Computed values

LAK on r2SCAN geometries run on InGaZnO₄ (amorphous, low density, 5.24 g/cm³), In atom (neighbours O at 2.10, 2.15, 2.18, 2.27 and 2.33 Å; nearest metal Ga at 2.92 Å; 2.03 Å from the defect) at an O vacancy (charge +1; the missing O was bonded to 2 In and 1 Zn; nearest metals In at 2.0 Å, In at 2.0 Å, Zn at 2.2 Å, Zn at 3.1 Å and Ga at 3.1 Å) (remark: a learned potential made the glass; this form is never the stable one in HSE06) finished: s-channel spin population in the atom's projector augmented-wave sphere = 0.032 electrons, p-orbital spin population in the atom's PAW sphere = 0.030 electrons, d component of the site-projected spin magnetisation (PAW sphere) = 0.006 electrons